Calculated properties

Compound  Space group  Case  Functional  Remark  Result
the reaction tmm* → CH2C(CH)CH2* + H* on Al-terminated RuAl(100)  -  tmm: trimethylenemethane  rev-vdW-DF2  not checked against measurements  reaction energy for separately adsorbed reactants and products 0.74 eV
the reaction MoO2(NH2)* → MoO2(NH)* + H* on Mo/N-terminated β-Mo2N(001)  -  -  harmonic transition-state theory on rev-vdW-DF2  this method missed its lab check on barriers  log10 of the rate constant of the forward reaction in s⁻¹ at 200 °C 1.4; log10 of the rate constant of the forward reaction in s⁻¹ at 300 °C 3.6; log10 of the rate constant of the forward reaction in s⁻¹ at 400 °C 5.1; log10 of the reverse reaction rate per site in s⁻¹ at unit coverages and 300 °C 2.7
α-aluminum(III) oxide  R-3c, #167  C incorporated on the O sublattice, 1×10²⁰ cm⁻³ defects in the +4 charge state, C displaced on relaxation into an interstitial–vacancy-like pair, without phonon–carrier scattering  r²SCAN + T-matrix and Boltzmann transport  this method missed its lab check on dopants that give free carriers; the defect's scattering is probably a little low  average defect scattering rate of 2 THz phonons from the force-constant difference alone 3.1 ns⁻¹; average defect scattering rate of 3 THz phonons from the force-constant difference alone 20 ns⁻¹; average defect scattering rate of 4 THz phonons from the force-constant difference alone 110 ns⁻¹; average defect scattering rate of 6 THz phonons from the force-constant difference alone 350 ns⁻¹; average defect scattering rate of 8 THz phonons from the force-constant difference alone 320 ns⁻¹; average defect scattering rate of 12 THz phonons from the force-constant difference alone 300 ns⁻¹
fourth transition state in the aqueous cleavage of the Si-Ge bond of SiF3-GeH3 (a cluster model of SiGe) by HF2⁻  -  3 further explicit waters, etchant at 1 mol/L, associative path; at this point: 2 H transfers  B3LYP-D4/C-PCM  -  interatomic distance r(Si-Ge) for the bond to the departing group 4.606 Å; imaginary-mode frequency ν_i (magnitude) 547 cm-1
C  Fd-3m  N on C's site, charge +1, no free-carrier scattering, 1e20 defects/cm³  r²SCAN + T-matrix and Boltzmann transport  this method missed its lab check on dopants that give free carriers  lattice thermal conductivity (T = 300 K, boundary mean free path Λ_b = 20 nm) 74.6 W m-1 K-1; lattice thermal conductivity (T = 300 K, boundary mean free path Λ_b = 100 nm) 280 W m-1 K-1; lattice thermal conductivity (T = 300 K, boundary mean free path Λ_b = 1000 nm) 951 W m-1 K-1
Ta at the Σ7 (21-30)[0001] STGB in hcp Ru  -  replacing Ru, 1.64 solute atoms per nm²  DFT-r2SCAN  -  minimum Ta-Ru distance 2.68 Å; net Bader charge of the Ta solute atom 1.40 e; normal expansion relative to the clean grain boundary 0.03 Å
amorphous InGaZnO4 (a-InGaZnO4)  -  O atom (bonded to 2 In and 1 Zn at 1.92 to 2.11 Å), pristine structure from quench run 1  DFT-r2SCAN  such values missed their lab check; a learned potential made the glass  electric quadrupole coupling constant C_Q of the O-17 nucleus 3.34 MHz; quadrupole asymmetry parameter η 0.15
an isolated pair of neutral V and Ta atoms  -  lowest electronic state found, spin-unrestricted  scalar-relativistic r²SCAN  -  expectation value of the total spin-squared operator S² at r = 1.3 Å 0.00; expectation value of the total spin-squared operator S² at r = 1.4 Å 0.00; expectation value of the total spin-squared operator S² at r = 1.5 Å 2.01; expectation value of the total spin-squared operator S² at r = 1.6 Å 2.01; expectation value of the total spin-squared operator S² at r = 1.8 Å 1.14; expectation value of the total spin-squared operator S² at r = 2 Å 1.37
decomposition of adsorbed CH3CH(C)NC(CH3)O to adsorbed CH3C(O)N and adsorbed CH3CHC on the Co(0001) surface  -  -  rev-vdW-DF2  this method missed its lab check  transition-state energy relative to the adsorbed reactant 0.79 eV
hydroxylated β-Ga2O3(010), with 5.8 terminal OH and 5.8 bridging OH per nm²  -  reaction OH* + EtSH → SEt* + H2O (surface group's replacement), 1.37 nm² cell  transition-state theory on rev-vdW-DF2//r²SCAN+rVV10  not checked against measurements; the products lie above the transition state  log10 of the rate coefficient in s⁻¹ for crossing the barrier out of the adsorbed state at 300 °C 10.5; log10 of the rate coefficient in s⁻¹ for crossing the barrier out of the adsorbed state at 400 °C 10.8
boron nitride  F-43m, #216  P incorporated on the N sublattice adjacent to the N vacancy, in the lowest-energy configuration along its migration path  DFT-HSE06  not checked against measurements  lowest eigenvalue of the elastic dipole tensor in charge state +1, with the Fermi level at the VBM (positive for lattice expansion) 10.0 eV; intermediate principal value of the force dipole tensor (elastic dipole, positive for dilation of the crystal) in the +1 charge state, E_F at the valence band top 28.3 eV; largest elastic dipole eigenvalue at charge +1, Fermi energy at the valence-band maximum (positive if the lattice expands) 30.2 eV
interstitial oxygen in amorphous indium zinc oxide (In:Zn = 1:5)  -  at a site where it rests at charge 0 as a peroxide ion, with O bonded to In at 2.19 Å, Zn at 2.32 Å, and O bonded to Zn at 1.99 Å, Zn at 2.02 Å, In at 2.34 Å, Fermi level at the conduction band minimum, against ½O2  HISS  a learned potential made the glass; not checked against measurements, and a related check on crystals missed; one site in one model; includes a lasting rearrangement of the glass  E^f (q = 0) 0.88 eV
a-In–Ga–Zn–O with cation ratio In:Ga:Zn = 1:3:6  -  Zn atom (bonded to 4 O; 3.97 Å from the defect) at an O vacancy holding one H (charge +1; as H on metal; the missing O was bonded to 1 Ga and 3 Zn; nearest metals Ga at 1.7 Å, Zn at 2.1 Å, Zn at 2.4 Å, Zn at 2.8 Å and Zn at 3.3 Å)  DFT-r2SCAN  not checked against measurements; a learned potential made the glass; without the cell's charged background, about 0.2 eV higher per unit of positive charge; with the core hole its sign may differ  initial-state Zn 1s core-level binding energy shift relative to the Zn average in the defect-free film 0.36 eV; initial-state chemical shift of the Zn 1s XPS binding energy from the same atom's defect-free value -0.01 eV
reaction Ta(CH3O)* + H* → Ta* + CH3OH* on N-terminated ε-TaN(10-11)  -  -  RPBE//rev-vdW-DF2  only an estimate, as no saddle converged  activation energy relative to the separately adsorbed reactants 3.30 eV
the reaction PtCl* + H* → Pt* + HCl* on Si-terminated PtSi(011) (axes b < a < c)  -  -  harmonic transition-state theory on rev-vdW-DF2  this method missed its lab check on barriers; only an estimate, as no saddle converged  common logarithm of the rate constant of the forward reaction in s⁻¹ per site, at 200 °C and unit coverages -4.7; common logarithm of the rate constant of the forward reaction in s⁻¹ per site, at 300 °C and unit coverages -1.5; common logarithm of the rate constant of the forward reaction in s⁻¹ per site, at 400 °C and unit coverages 0.8; log10 of the reverse reaction rate per site in s⁻¹ at unit coverages and 300 °C 11.4
densified glassy SiO2  -  one HF molecule, at the bottleneck of one simulation cell, within a ring of 10 Si and 10 O, centered 1.87 Å from the nearest atom of the unperturbed glass, shortest contact H···O 1.58 Å  transition-state theory on r²SCAN+rVV10  not checked against measurements; the glass is a bond-switching model; may hold only below about 10^4 Pa; uncertain by an order of magnitude or more; a real film may be far more permeable  log₁₀[P/(mol m⁻¹ s⁻¹ Pa⁻¹)] (that cell, dilute gas, 25 °C) -27.9